PET-MAD-S 1.6 (machine-learned potential) gives HgAl2Te4 (space group P-42m) a formation energy of -0.48 eV/atom. MACE-MPA-0 (machine-learned potential) gives Sr2IrZnC (space group P4/mmm) a lowest optical phonon at the zone centre (negative if imaginary) of 40.53 cm⁻¹.